HSE06 predicts that orthorhombic Ti6HfNb2In3 [Cmmm] (+2.4% biaxial strain in the (001) plane) has a DOS within ~0.4 eV of EF of 0.770 states/eV per atom, a strain energy of 10.99 meV/atom and an average in-plane stress (tensile positive) of 3.532 GPa.